First-principles data

| Crystal | Case | Functional | Remark | Result |
|---|---|---|---|---|
| anatase titanium(IV) oxide | point defect N(O), in its lowest form at each charge | DD-r²SCAN | not checked against measurements | lowest principal value of the defect elastic dipole, q = -1, Fermi energy at the valence-band maximum (expansion positive) 0.7 eV; intermediate principal double-force moment of the defect (elastic dipole, positive = expansive), charge -1, Fermi level at the top of the valence band 2.8 eV; maximum eigenvalue of the elastic dipole tensor Pij for q = -1 and EF = E_VBM (positive = expansive) 6.5 eV |
| amorphous InGaZnO4 (cooled at 270 K/ps) | O atom (bonded to 2 Ga and 1 Zn; 3.70 Å from the defect) at interstitial H (charge -1; as H on metal; nearest metals Ga at 1.8 Å, Zn at 1.8 Å, Zn at 2.0 Å, Ga at 2.7 Å and In at 3.5 Å) | r2SCAN | not checked against measurements; a learned potential made the glass; usually not the lowest form at this charge; without the cell's charged background, about 0.2 eV higher per unit of positive charge; with the core hole its sign may differ | initial-state contribution to the O 1s binding energy shift from the average over O atoms in the defect-free film -0.04 eV; initial-state oxygen 1s core-electron binding energy minus that of the same atom without the defect -0.31 eV |